Calculated properties

With DFT (PBEsol), we obtain for InSiP [R3m] a theoretical energy band gap of 0.77 eV.

Calculations on Al2LaSi2Y [P-3m1] with WC yield a theoretical energy band gap of 0.00 eV.